First-principles data

V5Si3N (#193) / r²SCAN / calculated band-gap energy: 0.00 eV
Ru15CaC64O64 (#12) / HSE06 / calculated band-gap energy: 1.84 eV
Tl3SbS3 (#160) / HSE06 / calculated band-gap energy: 2.06 eV [observed: band gap 1.8 eV]
Tl3AgTe2 (P21/c) / DD-RSH-CAM with spin-orbit coupling / calculated band-gap energy: 0.72 eV